{"formula": "BiInS3", "sg": "P21/m", "case": "In on Bi's site, in the growth that favours it most", "xc": "r²SCAN+rVV10 with HSE06 band edges", "remark": "further charges may be stable", "defect formation energy at mid-gap [eV]": 0.16}
{"formula": "ordered Cd0.25Zn0.75Se", "sg": "P-4m2", "case": "neutral vacancy on the cadmium sublattice, cadmium-rich environment", "xc": "r²SCAN+rVV10", "energy of formation with atoms fixed at their unrelaxed positions [eV]": 3.74}
{"formula": "aluminium arsenide (AlAs)", "case": "migration of the S_As–V_As pair, doubly positive", "xc": "RPA+ on HSE06's orbitals", "remark": "The guest and the vacancy have formal charges of one sign, so they may repel, and be kept together only by the definition; this method missed its lab check", "3D migration barrier [eV]": 2.44}
{"formula": "MgB2C2", "sg": "Cmce", "xc": "r²SCAN with HSE06 band edges", "p-type pinning level above the valence band edge [eV]": 0.47, "EC − EF at the n-type dopability limit [eV]": -0.31}
{"formula": "Ba3Sn2", "sg": "P43212", "case": "carbon replacing tin", "xc": "r²SCAN with HSE06 band edges", "charge-state transition level (+/0) referenced to the VBM [eV]": 0.36, "charge-state transition level (+/0) under the CBM [eV]": 0.40, "charge-state transition level (0/−) referenced to the VBM [eV]": 0.59, "charge-state transition level (0/−) under the CBM [eV]": 0.16}
{"formula": "ordered Mg0.75Zn0.25S", "sg": "P-43m", "case": "vacancy on the magnesium sublattice, in the growth limit that most favours this defect", "xc": "r²SCAN with HSE06 band edges", "remark": "further charges may be stable", "defect formation energy at the valence band maximum (q = +4) [eV]": 0.52, "defect formation energy at the valence band maximum (q = +3) [eV]": 0.47, "defect formation energy at the valence band maximum (q = +2) [eV]": 0.60, "defect formation energy at the valence band maximum (q = 0) [eV]": 2.78, "defect formation energy at the valence band maximum (q = -1) [eV]": 3.99, "defect formation energy at the valence band maximum (q = -2) [eV]": 6.26}
{"formula": "ordered Cs0.4Rb0.6Br", "sg": "C2/m", "case": "strontium replacing rubidium, on the 2a site, fractional coordinates 0, 0, 0", "xc": "r²SCAN+rVV10 with HSE06 band edges", "charge-state transition level (+/0) referenced to the VBM [eV]": 4.99, "charge-state transition level (+/0) under the CBM [eV]": 0.21}
{"formula": "Ca3Ga2Si3O12 garnet", "case": "(110) slab, terminated by a half-occupied layer of O, with 2 O beneath, from the bulk band edges", "xc": "hybrid DFT (HSE06)", "electron affinity [eV]": 1.8}
{"formula": "hexagonal lanthanum sesquioxide", "case": "H_i diffusion, singly negative", "xc": "hybrid DFT (HSE06)", "(0 0 1) in-plane migration barrier [eV]": 1.16}
{"formula": "Hg2PBrCl", "sg": "C2/m", "case": "S on Cl's site, in equilibrium with the phases into which the crystal would decompose", "xc": "r²SCAN+rVV10 with HSE06 band edges", "defect formation energy at mid-gap [eV]": 1.07}
{"formula": "Ca2GaMoO6", "sg": "P21/c", "case": "(001) slab, Ca2O2-terminated, with 2 O beneath, from the bulk band edges", "xc": "hybrid DFT (HSE06)", "electron affinity [eV]": 1.5}
{"formula": "Nb3VO8", "sg": "Cm", "case": "(100) slab, terminated by a half-occupied layer of O, with Nb beneath and, on the other side, terminated by a half-occupied layer of O, with O and Nb beneath", "xc": "DFT (r2SCAN)", "γ_avg [J/m2]": 1.06, "average of the principal surface stresses (mean of both faces, tension positive) [N/m]": 0.5}